crystal  space group  case  functional  remark  workfunction [eV]
RuRhCo  I4mm  (110) surface, 9.3 Å film  HSE  doubtful  4.68
As2W (010) surface  Cmc21  thickness t = 5.9 Å  r²SCAN  -  5.04
As5Sc4Ti (100) surface  I4/m  thickness t = 8.4 Å  SCAN+rVV10  -  4.05
MgRh5Zr4 (101) surface  P4/mmm  thickness t = 12.7 Å  r²SCAN  -  3.49
Ir8V (100) surface  I4/mmm  thickness t = 8.1 Å  HSEsol  -  4.72
CsCl-type SbU (110) surface  -  thickness t = 15.6 Å  PBEsol+SOC  -  3.87
HfSeTe  -  neutral vacant Se site (site 2 of 3) in a sheet, supercell of 27 atoms  GGA-PBEsol  doubtful  4.55
NbMo4  I4/m  (100) surface, 10.6 Å film  HISS  -  4.25